## a-SiO₂ slab with 4.1 surface OH per nm², Mo(CO)6 adsorbed on a full inhibitor layer of butylphosphonic acid (bound by BuPO3H2 + OH* → PC4H10O3* + H2O; 3.4 per nm²), lateral cell area: 1.45 nm²
transition-state theory on r2SCAN+rVV10 results
remark: not checked against measurements; one patch of a glass that a learned potential made; the slab has a lower form; with estimated vibrations
Arrhenius activation energy of molecular desorption at 250 °C: 0.60 eV
log10 of the prefactor of molecular desorption in s⁻¹ at 250 °C: 16.4
log10 of the first-order rate constant for molecular desorption in s⁻¹ at 150 °C: 9.3
log10 of the first-order rate constant for molecular desorption in s⁻¹ at 250 °C: 10.7
log10 of the first-order rate constant for molecular desorption in s⁻¹ at 350 °C: 11.6